{"compound": "a-InGaZnO4 at a low density of 4.75 g/cm³", "system": "Zn atom (bonded to 4 O; 3.99 Å from the defect) at an O vacancy (charge +2; the missing O was bonded to 2 In and 1 Ga; nearest metals In at 2.1 Å, In at 2.3 Å, Ga at 2.7 Å, Ga at 3.3 Å and Ga at 3.9 Å)", "method": "r2SCAN meta-GGA", "remark": "such values missed their lab check; a learned potential made the glass", "quadrupole coupling C_Q of ⁶⁷Zn [MHz]": 22.5, "field-gradient asymmetry η": 0.64}
{"compound": "methyl-functionalized amorphous SiO2 (model of SiOCH) with 2.8 Si-CH3/nm² and 1.4 OH/nm²", "system": "NH3 adsorbed on a full inhibitor layer of acetic acid (bound by AcOH + OH* → C2H3O2* + H2O; 0.7 per nm²), in-plane cell area 1.45 nm²", "method": "ωB97M-V//r2SCAN+rVV10", "remark": "r2SCAN+rVV10 missed its lab check on layers' densities and losses; one patch of a glass that a learned potential made; the slab may have a lower form", "molecular adsorption energy (negative if bound) [eV]": -0.31}